Simulation summary

r2SCAN gives an O atom (bonded to 1 In, 1 Ga and 2 Zn; 3.37 Å from the defect) at an O vacancy (charge +2; the missing O was bonded to 1 In, 1 Ga and 1 Zn; nearest metals Zn at 2.3 Å, In at 2.4 Å, Ga at 2.6 Å, In at 3.0 Å and In at 3.2 Å) in amorphous mixed oxide of indium, gallium and zinc in the atomic proportions 2:3:1 (remark: not checked against measurements; a learned potential made the glass; includes a lasting rearrangement of the glass; without the cell's charged background, about 0.2 eV higher per unit of positive charge; with the core hole its sign may differ) an O 1s BE shift (initial state only) vs. mean O BE of the defect-free film of 0.30 eV and a ΔE_B(O 1s, initial state) with respect to the same site in the defect-free cell of 0.41 eV.

LDA gives cubic (zinc blende) Al₀.₆₇Sc₀.₃₃N with 8.33% cation substitution by Ti and 8.33% anion substitution by C (stress-free, one quasi-random Al28Sc16Ti4C4N44 cell) (remark: the same calculation in HSE06 missed its lab check) a theoretical band gap E_g (counting any defect levels) of 1.8 eV.

rev-vdW-DF2 gives the reaction cyclo[CCCHCH(O)CHCH]* + O* → cyclo[CCCHCCH(O)CH]* + OH* on Ir(100) (remark: not checked against measurements) a ΔE_r (each adsorbed species calculated separately) of 0.91 eV.

rev-vdW-DF2 predicts that inward diffusion of F at the Si-terminated C49-TiSi2(021) surface (axes a < c < b, the most weakly bound atom of an adsorbed layer of 4.9 F atoms/nm² (4 per cell), with the others left on the surface, from its most stable site on the surface to that up to 2.37 Å deep) (remark: not checked against measurements; the real surface would probably be partly covered by its own adatoms; rough, as the saddle is mainly a motion of other atoms; the saddle leads to a state with a displaced host atom) has a rate prefactor ν at 300 °C of 1.4e+12 s⁻¹.

transition-state theory on r²SCAN+rVV10 predicts that the reaction B-O + HBr → B-Br + H-O of one molecule with one B-O bond in B- and P-doped silica glass with B:P:Si = 3:2:14 (simulated as Si₂₈B₆P₄O₇₅) (at one 1.35 Å bond picked for a low product, with the attacked B bonded to 3 O, and the leaving O to 1 B and 1 Si at an angle of 134° to the bond) (remark: not checked against measurements; the glass is a bond-switching model; the attacked bond doesn't fully break; no tunnelling or back reaction) has a common logarithm of the preexponential factor A in s⁻¹ (T = 25 °C, zero-point contribution included) of 11.8, a log10 of the first-order rate constant in s⁻¹ at 400 °C for a molecule adjacent to the bond of 7.7, a log10(r/s⁻¹) for the per-bond rate r at 400 °C and an equilibrium gas pressure of 1 bar of -1.3, a common logarithm of the preexponential factor A in s⁻¹ (T = 400 °C, zero-point contribution included) of 12.4, a log10 of the first-order rate constant in s⁻¹ at 900 °C for a molecule adjacent to the bond of 9.8 and a log10(r/s⁻¹) for the per-bond rate r at 900 °C and an equilibrium gas pressure of 1 bar of 1.6.

HSE06 predicts that the vacancy-hafnium pair (V_In–Hf_In) in c-In₂O₃ (charge -1, spin 1/2, on the In site with 6 O at a mean 2.18 Å and the In site with 6 O at a mean 2.19 Å, about C1 symmetry, nucleus: In with 6 O at 2.12 to 2.22 Å, 2.16 Å from the atom with the most spin) (remark: this charge is never the stable one; the isotropic part lacks core polarization) has a smallest-magnitude principal component of the indium-115 hyperfine interaction of -116 MHz, an intermediate-magnitude principal value of the ¹¹⁵In hyperfine tensor of -119 MHz and a ¹¹⁵In hyperfine A-tensor eigenvalue with the largest absolute value of -124 MHz.

r2SCAN predicts that the nitrogen-aluminum pair (Nᵢ–Al_Ga) in wurtzite GaN (in its lowest form at each charge) (remark: not checked against measurements) has a minimum eigenvalue of the elastic dipole tensor P(q = -1), electron chemical potential at the VBM (positive for a defect that expands the host) of 6.1 eV, a middle eigenvalue of the elastic dipole tensor, charge state -1, E_F at the valence band maximum (positive for lattice expansion) of 9.6 eV and a maximum eigenvalue of the elastic dipole tensor P_ij for q = -1 and E_F = E_VBM (positive = expansive) of 18.4 eV.

RPBE//rev-vdW-DF2 gives the reaction SiH3CH3* → SiH2CH3* + H* on Ni/Si-terminated NiSi(111) precovered with 1.3 iPr-amd per nm² (1.54 nm² cell, iPr-amd: N,N'-diisopropylacetamidinate) (remark: an adsorbed state may be short-lived; only an estimate, as no saddle converged; the reactant is unbound in this method, so this means little) an activation barrier relative to the adsorbed reactant of 0.80 eV.

r²SCAN with semicore states predicts that a Ga atom (bonded to 5 O at 1.91 to 2.03 Å) in non-crystalline In-Ga oxide of metal composition In:Ga = 2:1 (defect-free, quenched sample 4) (remark: such values missed their lab check; a learned potential made the glass) has a ⁷¹Ga quadrupole coupling constant (C_Q) of 13.5 MHz.

r2SCAN predicts that the recoil ejection of Cl from the surface of clean Mo(110) surface after addition of 1.2 Cl/nm² (kick along the outward normal to the Cl atom, which has 3 Cl-Mo bonds to the surface and is outermost, 0.84 nm² cell at 0 K) (remark: this method missed its lab check on differences between elements' cohesive energies) has a frozen-geometry removal energy E_rem of neutral Cl of 4.42 eV.

HISS gives F on O's site in amorphous In-Ga-Zn oxide (In:Ga:Zn = 1:4:1) (at an O site originally bonded to Ga at 1.82 Å, Ga at 2.03 Å, Ga at 2.18 Å, In at 2.34 Å) (remark: a learned potential made the glass; not checked against measurements; one site in one model) a Fermi level, counted upwards from the conduction band minimum, at which the ion takes two electrons and parts into a neutral O vacancy and a distant ion (charge +1) of -0.14 eV.

r²SCAN+rVV10 gives a Si dangling bond (backed by three O) near the interface of SiO2 on Si0.75Ge0.25(001) strained to Si (3.6 Å into the amorphous SiO2 from interface 2, total charge 0, reaction: Si• + HCl → Si-Cl + H) (remark: one path at one site in one model; an end point may not be fully relaxed; not checked against measurements) a ΔE_rxn (separated reactants → separated products) of -0.62 eV.

detailed balance with unit sticking on optB88-vdW//rev-vdW-DF2 gives SiHBr₃/Mo₅Si₃(110) (Si-terminated) (remark: the same calculation in rev-vdW-DF2 missed its lab check on binding energies) a log10 of the rate constant for desorption in s⁻¹ at 200 °C of 10.4, a log10 of the rate constant for desorption in s⁻¹ at 300 °C of 11.4 and a log10 of the rate constant for desorption in s⁻¹ at 400 °C of 12.1.

B3LYP-D4/C-PCM gives the oxidation of the Si–C bond in low-k OSG (modeled as a Si(OSiH₃)₂(OH)-CH₃ cluster) by H₂O₂ in water (3 further explicit waters, etchant at 1 mol/L, multistep oxidation) (remark: this method missed its lab check) a G(top) − G(bottom) at 25 °C for the two points that set the ωB97M-V barrier of 161.9 kJ/mol.

r2SCAN gives Os on Zr's site in ZrN (space group Fm-3m) (remark: not checked against measurements) a defect formation energy of dissolved Os, chemical potentials fixed by bulk Os and bulk Zr of 6.04 eV.

HSE06 gives a lithium atom occupying a zirconium lattice site in monoclinic ZrO₂ (charge -2, spin 1/2, about C1 symmetry, nucleus: Zr with 7 O at 2.05 to 2.25 Å, 2.23 Å from the atom with the most spin) (remark: this charge is never the stable one; the isotropic part is numerically unsure by about 3 MHz; the isotropic part lacks core polarization) an a_iso(⁹¹Zr) of 10.7 MHz.

transition-state theory on rev-vdW-DF2//r²SCAN+rVV10 predicts that the reaction Si-H* + Sn(iPr)(NMe2)3 → Si-Sn(iPr)(NMe2)2* + HNMe2 (ligand exchange on a hydrogen-ended surface) on Si(100)-(2×1), with one H on each dimer atom (1.18 nm² cell) (remark: not checked against measurements) has a common logarithm of the rate coefficient in s⁻¹ for reaction from the adsorbed state at T = 100 °C of 9.0, a common logarithm of the rate coefficient in s⁻¹ for reaction from the adsorbed state at T = 200 °C of 9.8, a common logarithm of the rate coefficient in s⁻¹ for reaction from the adsorbed state at T = 300 °C of 10.3 and a common logarithm of the rate coefficient in s⁻¹ for reaction from the adsorbed state at T = 400 °C of 10.6.

HISS gives Ge on La's site in hexagonal La2O3 (space group P-3m1) (net spin 1 μB at charge 0 and 0 μB at charge -1, in a metastable form at charge -1) (remark: one charge is never the lowest (negative U); such values missed their lab check) a vertical luminescence energy for conduction-band electron capture, initial defect charge 0 of 0.47 eV and a vertical absorption energy for exciting an electron from the defect at charge -1 to the conduction band of 4.28 eV.

optB86b-vdW on r²SCAN geometries predicts that zinc diffusion via vacancies in hafnium carbide (HfC) (space group Fm3̄m) (on Hf's site, paired with a vacancy of Hf) (remark: the same calculation in r2SCAN missed its lab check) has an extrinsic diffusion activation energy (fixed vacancy concentration) of 2.82 eV.

r²SCAN on HSE06 geometries predicts that the fluorine-fluorine pair (F_O–F_O) in hexagonal GeO₂ (charge -1, spin 1/2, about C1 symmetry, nucleus: F with 1 Ge at 1.83 Å, part of the defect, 1.83 Å from the atom with the most spin) (remark: this charge is never the stable one) has a spin-up minus spin-down electron count in the atom's Voronoi cell of 0.011 electrons.

rev-vdW-DF2 with HSE06 band edges predicts that gold in an interstitial position in ceria (CeO₂) (with the pure elements as reservoirs) (remark: a lower state may be missing; not checked against measurements) has a defect formation energy E^f for a mid-gap Fermi level of 4.49 eV and a favoured charge state with the Fermi energy at the middle of the band gap of 1 e.

HSE06-D3(BJ) on r²SCAN+rVV10 geometries predicts that monolayer InS (GaSe type) on monolayer SnSe₂, antiparallel-stacked, AbC BaaB (sites lettered from the bottom, anions in capitals, strained to a common lattice) (remark: not checked against measurements) has an electrostatic potential step Δφ across the slab (vacuum above minus below) of -18.4 mV.

optB88-vdW//rev-vdW-DF2 gives HN(CH3)2 adsorbed on Sc/Si-terminated ScSi(010) (axes c < a < b) (remark: the same calculation in rev-vdW-DF2 missed its lab check) an adsorption energy (negative values indicate binding) of -1.24 eV and a formation energy E_f with respect to gaseous CH₄, NH₃ and H₂ of 0.63 eV.

RPBE on r²SCAN geometries predicts that V-for-Ta substitution in amorphous TaC (mean over sites) (remark: not checked against measurements; a learned potential made the glass; sites were chosen for an easy hop of the host's atom) has a ΔE‡ for the hop into a neighboring Ta vacancy of 1.04 eV.